tetragonal TlSe, conduction electrons; HSE06 + SOC; Seebeck coefficient (1e+18 cm⁻³ doping, 600 K): -432 μV K⁻¹; Seebeck coefficient (1e+19 cm⁻³ doping, 600 K): -323 μV K⁻¹; Seebeck coefficient (1e+20 cm⁻³ doping, 600 K): -150 μV K⁻¹; Seebeck coefficient (1e+21 cm⁻³ doping, 600 K): -68 μV K⁻¹
half-Heusler ZrCoBi, conduction electrons; r2SCAN + SOC (remark: The undoped crystal's own electrons and holes change the coefficient by 10 μV/K or more up to 10¹⁹ per cm³ at 900 K, and the second set's often at heavier doping and lower temperature too. Those values hang on the gap, and on giving electrons and holes the same relaxation time. HSE06 gives these bands a gap of 1.24 eV); Seebeck coefficient (1e+18 cm⁻³ doping, 600 K): -756 μV K⁻¹; Seebeck coefficient (1e+19 cm⁻³ doping, 600 K): -558 μV K⁻¹; Seebeck coefficient (1e+20 cm⁻³ doping, 600 K): -360 μV K⁻¹; Seebeck coefficient (1e+21 cm⁻³ doping, 600 K): -168 μV K⁻¹
Ba₃ZnPtO₆ (space group R3̄c, No. 167), free holes; HSE06 + SOC; Seebeck coefficient (1e+18 cm⁻³ doping, 600 K): 754 μV K⁻¹; Seebeck coefficient (1e+19 cm⁻³ doping, 600 K): 555 μV K⁻¹; Seebeck coefficient (1e+20 cm⁻³ doping, 600 K): 356 μV K⁻¹; Seebeck coefficient (1e+21 cm⁻³ doping, 600 K): 150 μV K⁻¹
Ba₂Zn₂Sb₂O (space group P6₃/mmc, No. 194), free holes; r2SCAN + SOC (remark: The undoped crystal's own electrons and holes change the coefficient by 10 μV/K or more up to 10¹⁹ per cm³ at 900 K, and the second set's often at heavier doping and lower temperature too. Those values hang on the gap, and on giving electrons and holes the same relaxation time. r2SCAN usually makes a gap too narrow. HSE06 gives these bands a gap of 0.85 eV); Seebeck coefficient (1e+18 cm⁻³ doping, 600 K): 419 μV K⁻¹; Seebeck coefficient (1e+19 cm⁻³ doping, 600 K): 242 μV K⁻¹; Seebeck coefficient (1e+20 cm⁻³ doping, 600 K): 118 μV K⁻¹
Cu2CdSiTe2Se2 (space group Fmm2), holes; HSE06 + SOC; Seebeck coefficient (1e+18 cm⁻³ doping, 600 K): 557 μV K⁻¹; Seebeck coefficient (1e+19 cm⁻³ doping, 600 K): 364 μV K⁻¹; Seebeck coefficient (1e+20 cm⁻³ doping, 600 K): 205 μV K⁻¹; Seebeck coefficient (1e+21 cm⁻³ doping, 600 K): 105 μV K⁻¹
BiTaO₄ (space group Pnna, No. 52), conduction electrons; r2SCAN + SOC; Seebeck coefficient (1e+18 cm⁻³ doping, 600 K): -682 μV K⁻¹; Seebeck coefficient (1e+19 cm⁻³ doping, 600 K): -484 μV K⁻¹; Seebeck coefficient (1e+20 cm⁻³ doping, 600 K): -290 μV K⁻¹; Seebeck coefficient (1e+21 cm⁻³ doping, 600 K): -118 μV K⁻¹
orthorhombic AgTaO₃ (space group Cmcm, No. 63), conduction electrons; HSE06 + SOC; Seebeck coefficient (1e+18 cm⁻³ doping, 600 K): -655 μV K⁻¹; Seebeck coefficient (1e+19 cm⁻³ doping, 600 K): -458 μV K⁻¹; Seebeck coefficient (1e+20 cm⁻³ doping, 600 K): -271 μV K⁻¹; Seebeck coefficient (1e+21 cm⁻³ doping, 600 K): -111 μV K⁻¹
TiO(SO4) (space group C2/c), electrons; r2SCAN + SOC; Seebeck coefficient (1e+18 cm⁻³ doping, 600 K): -795 μV K⁻¹; Seebeck coefficient (1e+19 cm⁻³ doping, 600 K): -597 μV K⁻¹; Seebeck coefficient (1e+20 cm⁻³ doping, 600 K): -398 μV K⁻¹; Seebeck coefficient (1e+21 cm⁻³ doping, 600 K): -198 μV K⁻¹
BaMgF₄ (space group Cmcm, No. 63), free holes; HSE06 + SOC (remark: The holes are so heavy that they may hop rather than move in bands, which the calculation assumes); Seebeck coefficient (1e+18 cm⁻³ doping, 600 K): 882 μV K⁻¹; Seebeck coefficient (1e+19 cm⁻³ doping, 600 K): 684 μV K⁻¹; Seebeck coefficient (1e+20 cm⁻³ doping, 600 K): 486 μV K⁻¹; Seebeck coefficient (1e+21 cm⁻³ doping, 600 K): 292 μV K⁻¹
cubic Mg₂Ge, free holes; r2SCAN + SOC (remark: The undoped crystal's own electrons and holes change the coefficient by 10 μV/K or more up to 10¹⁹ per cm³ at 600 K and up to 10²⁰ at 900 K, and the second set's often at heavier doping and lower temperature too. Those values, of which some even have their sign reversed, hang on the gap, and on giving electrons and holes the same relaxation time. r2SCAN usually makes a gap too narrow. HSE06 gives these bands a gap of 0.44 eV); Seebeck coefficient (1e+18 cm⁻³ doping, 600 K): 93 μV K⁻¹; Seebeck coefficient (1e+19 cm⁻³ doping, 600 K): 393 μV K⁻¹; Seebeck coefficient (1e+20 cm⁻³ doping, 600 K): 235 μV K⁻¹; Seebeck coefficient (1e+21 cm⁻³ doping, 600 K): 88 μV K⁻¹
MgBe₂As₂ (space group P3̄m1, No. 164), conduction electrons; r2SCAN + SOC (remark: The undoped crystal's own electrons and holes change the coefficient by 10 μV/K or more up to 10¹⁸ per cm³ at 900 K, and the second set's often at heavier doping and lower temperature too. Those values hang on the gap, and on giving electrons and holes the same relaxation time. r2SCAN usually makes a gap too narrow. HSE06 gives these bands a gap of 0.84 eV); Seebeck coefficient (1e+18 cm⁻³ doping, 600 K): -494 μV K⁻¹; Seebeck coefficient (1e+19 cm⁻³ doping, 600 K): -299 μV K⁻¹; Seebeck coefficient (1e+20 cm⁻³ doping, 600 K): -124 μV K⁻¹
YBi(AsO4)2 (space group I-4m2), holes; r2SCAN + SOC; Seebeck coefficient (1e+18 cm⁻³ doping, 600 K): 659 μV K⁻¹; Seebeck coefficient (1e+19 cm⁻³ doping, 600 K): 461 μV K⁻¹; Seebeck coefficient (1e+20 cm⁻³ doping, 600 K): 266 μV K⁻¹; Seebeck coefficient (1e+21 cm⁻³ doping, 600 K): 88 μV K⁻¹
ZnAl2Se4 (space group Fd-3m), holes; r2SCAN + SOC; Seebeck coefficient (1e+18 cm⁻³ doping, 600 K): 731 μV K⁻¹; Seebeck coefficient (1e+19 cm⁻³ doping, 600 K): 533 μV K⁻¹; Seebeck coefficient (1e+20 cm⁻³ doping, 600 K): 334 μV K⁻¹; Seebeck coefficient (1e+21 cm⁻³ doping, 600 K): 136 μV K⁻¹
CsAl(NH₂)₄ (space group P4/n, No. 85), conduction electrons; HSE06 + SOC; Seebeck coefficient (1e+18 cm⁻³ doping, 600 K): -468 μV K⁻¹; Seebeck coefficient (1e+19 cm⁻³ doping, 600 K): -274 μV K⁻¹; Seebeck coefficient (1e+20 cm⁻³ doping, 600 K): -107 μV K⁻¹
Ba4Ta2WO12 (space group R3m), electrons; r2SCAN + SOC; Seebeck coefficient (1e+18 cm⁻³ doping, 600 K): -655 μV K⁻¹; Seebeck coefficient (1e+19 cm⁻³ doping, 600 K): -457 μV K⁻¹; Seebeck coefficient (1e+20 cm⁻³ doping, 600 K): -264 μV K⁻¹; Seebeck coefficient (1e+21 cm⁻³ doping, 600 K): -118 μV K⁻¹
BiGa₂OF₇ (space group Imm2, No. 44), conduction electrons; r2SCAN + SOC; Seebeck coefficient (1e+18 cm⁻³ doping, 600 K): -754 μV K⁻¹; Seebeck coefficient (1e+19 cm⁻³ doping, 600 K): -556 μV K⁻¹; Seebeck coefficient (1e+20 cm⁻³ doping, 600 K): -359 μV K⁻¹; Seebeck coefficient (1e+21 cm⁻³ doping, 600 K): -168 μV K⁻¹
Al₂SiO₅ (space group Pnnm, No. 58), conduction electrons; r2SCAN + SOC; Seebeck coefficient (1e+18 cm⁻³ doping, 600 K): -485 μV K⁻¹; Seebeck coefficient (1e+19 cm⁻³ doping, 600 K): -290 μV K⁻¹; Seebeck coefficient (1e+20 cm⁻³ doping, 600 K): -118 μV K⁻¹
RbCd(CO₃)F (space group P6̄c2, No. 188), conduction electrons; r2SCAN + SOC; Seebeck coefficient (1e+18 cm⁻³ doping, 600 K): -508 μV K⁻¹; Seebeck coefficient (1e+19 cm⁻³ doping, 600 K): -312 μV K⁻¹; Seebeck coefficient (1e+20 cm⁻³ doping, 600 K): -135 μV K⁻¹
Ge(TeO₃)₂ (space group P2₁/c, No. 14), conduction electrons; r2SCAN + SOC; Seebeck coefficient (1e+18 cm⁻³ doping, 600 K): -753 μV K⁻¹; Seebeck coefficient (1e+19 cm⁻³ doping, 600 K): -554 μV K⁻¹; Seebeck coefficient (1e+20 cm⁻³ doping, 600 K): -356 μV K⁻¹; Seebeck coefficient (1e+21 cm⁻³ doping, 600 K): -159 μV K⁻¹
orthorhombic κ-Ga₂O₃, conduction electrons; HSE06 + SOC; Seebeck coefficient (1e+18 cm⁻³ doping, 600 K): -414 μV K⁻¹; Seebeck coefficient (1e+19 cm⁻³ doping, 600 K): -223 μV K⁻¹; Seebeck coefficient (1e+20 cm⁻³ doping, 600 K): -75 μV K⁻¹
CsBr₃ (space group Pnma, No. 62), free holes; HSE06 + SOC; Seebeck coefficient (1e+18 cm⁻³ doping, 600 K): 750 μV K⁻¹; Seebeck coefficient (1e+19 cm⁻³ doping, 600 K): 551 μV K⁻¹; Seebeck coefficient (1e+20 cm⁻³ doping, 600 K): 352 μV K⁻¹; Seebeck coefficient (1e+21 cm⁻³ doping, 600 K): 150 μV K⁻¹
BaAl(BO₃)F₂ (space group P6₃/m, No. 176), free holes; r2SCAN + SOC (remark: The holes are so heavy that they may hop rather than move in bands, which the calculation assumes); Seebeck coefficient (1e+18 cm⁻³ doping, 600 K): 850 μV K⁻¹; Seebeck coefficient (1e+19 cm⁻³ doping, 600 K): 651 μV K⁻¹; Seebeck coefficient (1e+20 cm⁻³ doping, 600 K): 453 μV K⁻¹; Seebeck coefficient (1e+21 cm⁻³ doping, 600 K): 253 μV K⁻¹
1T-HfS₂, free holes; HSE06 + SOC; Seebeck coefficient (1e+18 cm⁻³ doping, 600 K): 651 μV K⁻¹; Seebeck coefficient (1e+19 cm⁻³ doping, 600 K): 453 μV K⁻¹; Seebeck coefficient (1e+20 cm⁻³ doping, 600 K): 257 μV K⁻¹; Seebeck coefficient (1e+21 cm⁻³ doping, 600 K): 93 μV K⁻¹
TmIr₃B₂ (space group P6/mmm, No. 191), free holes; r2SCAN + SOC (remark: The undoped crystal's own electrons and holes change the coefficient by 10 μV/K or more up to 10²¹ per cm³ at 300 K, up to 10²¹ at 600 K and up to 10²¹ at 900 K, and the second set's often at heavier doping and lower temperature too. Those values, of which some even have their sign reversed, hang on the overlap, and on giving electrons and holes the same relaxation time. r2SCAN can close a real gap. In the DFT code and without spin-orbit coupling, HSE06 gives these bands no gap); Seebeck coefficient (1e+18 cm⁻³ doping, 600 K): -21 μV K⁻¹; Seebeck coefficient (1e+19 cm⁻³ doping, 600 K): -21 μV K⁻¹; Seebeck coefficient (1e+20 cm⁻³ doping, 600 K): -21 μV K⁻¹; Seebeck coefficient (1e+21 cm⁻³ doping, 600 K): -20 μV K⁻¹